Calculations on BAs (F-43m) with a substitutional carbon concentration of 1.1×10²¹ cm⁻³ (3.12% of the arsenic sublattice) (periodically repeated neutral dopants, lattice constants fixed at the undoped r2SCAN values, no SOC) with LAK on r2SCAN geometries (remark: the same calculation in HSE06 missed its lab check) yield an optical effective mass of the holes of 0.362 m_e and a unscreened plasma energy of 2.08 eV.

With TASK on r2SCAN geometries, we obtain for SiGe (F-43m) with Be on 6.25% of the Ge sites (1.5×10²¹ cm⁻³) (ordered alloy, periodic array of neutral dopants, at the undoped r2SCAN lattice, no spin-orbit coupling) (remark: the same calculation in HSE06 missed its lab check) an optical effective mass of the holes of 0.369 m_e and a unscreened plasma energy of 3.31 eV.

Calculations on GaP (F-43m) at a substitutional Cd doping level of 3.9×10²⁰ cm⁻³ (Ga-site dopant fraction x = 1.56%) (periodically repeated neutral dopants, lattice constants fixed at the undoped r2SCAN values, no SOC) with LAK on r2SCAN geometries (remark: the same calculation in HSE06 missed its lab check) yield an optical effective mass of the holes of 0.529 m_e and a unscreened plasma energy of 1.00 eV.

With r2SCAN on r2SCAN+rVV10 geometries, we obtain for 2H-MoTe2 (P63/mmc) with Sb on 1% of the Te sites (2.6×10²⁰ cm⁻³) (bulk layered crystal, periodic array of neutral dopants, at the undoped r2SCAN+rVV10 lattice, no spin-orbit coupling) (remark: the same calculation in HSE06 missed its lab check; the mass is rough, as the band is strongly mixed; the sampled k-points may miss some valleys) an optical effective mass of the holes of 1.34 m_e and a unscreened plasma energy of 0.517 eV.

With TASK on r2SCAN geometries, we obtain for AlSb (F-43m) at a substitutional Be doping level of 2.7×10²⁰ cm⁻³ (Al-site dopant fraction x = 1.56%) (neutral dopants in a periodic supercell, lattice constants fixed at the undoped r2SCAN+rVV10 values, without SOC) (remark: the same calculation in HSE06 missed its lab check) an optical effective mass of the holes of 0.399 m_e and a unscreened plasma energy of 0.962 eV.

With r2SCAN on r2SCAN+rVV10 geometries, we obtain for 2H-MoTe$_2$ (P63/mmc) substitutionally doped with niobium to 5.4×10²⁰ cm⁻³ (4.17% of the molybdenum sites) (ordered uncharged dopants in a bulk layered crystal, r2SCAN+rVV10-optimized lattice of the undoped material, spin-orbit effects ignored) (remark: the same calculation in HSE06 missed its lab check; the sampled k-points may miss some valleys) an optical effective mass of the holes of 1.32 m_e and a unscreened plasma energy of 0.753 eV.